Zr in place of one Ru atom 3.9 Å below the stepped Ru(10-15) surface by BEEF-vdW on rescaled rev-vdW-DF2 geometries (remark: the same calculation in rev-vdW-DF2 missed its lab check on pure metals) -> formation energy of substitutional Zr on the Ru site (referenced to the elemental solids) -0.68 eV
single Ir-for-Si substitution 4.4 Å under the mixed Co–Si termination of CoSi(100) by RPBE on rescaled rev-vdW-DF2 geometries (remark: the same calculation in rev-vdW-DF2 missed its lab check on pure metals; the clean slab may be magnetic) -> formation energy of substitutional Ir on the Si site (referenced to the elemental solids) 2.42 eV